Simulation summary

At the HSE06 on r2SCAN geometries level, 4H-SiC (P63mc) with Sn on 6.25% of the C sites (3.0×10²¹ cm⁻³) (periodic array of neutral dopants, site beside 4 Si (hexagonal), at the undoped r2SCAN lattice, site symmetry 3m, no spin-orbit coupling) (remark: not checked against measurements; another form is close in energy, and other methods may prefer it; the doped cell is a semimetal) shows a computed mean energy of the lowest Sn p level in the gap (above the valence band edge) of 1.15 eV, a computed bottom of the lowest Sn p level in the gap (above the valence band edge) of 1.07 eV, a computed top of the lowest Sn p level in the gap (above the valence band edge) of 1.22 eV, a filling of the lowest Sn p level in the gap of 100 % and a share on Sn of the lowest Sn p level in the gap of 38 %.